Calculated properties

Task: estimate the r2SCAN+rVV10 result for P63/mmc Ta2AlC(0001) on I-42d AgAlSe2(103) (remark: this method failed a lab check: work of separation).
Answer: separation work 2.65 J m-2

Task: estimate the r2SCAN+rVV10 result for Pm-3m CoAl(110) on P-43m Cu3NbSe4(110) (remark: this method failed a lab check: work of separation).
Answer: separation work 1.28 J m-2

Q: What does r2SCAN+rVV10 give for Ir2P (100) (Fm-3m)/Au (100) (Fm-3m), coincidence cell 2?
A: The separation work is 3.41 J m-2, the shortest nearest-neighbour distance across the interface is 2.67 angstrom and the CPD is -0.0213 eV.

Task: estimate the r2SCAN+rVV10 result for HoHg (111) (Pm-3m)/Se (10-10) (P3_121) (remark: this method failed a lab check: work of separation).
Answer: separation work 4.05 J m-2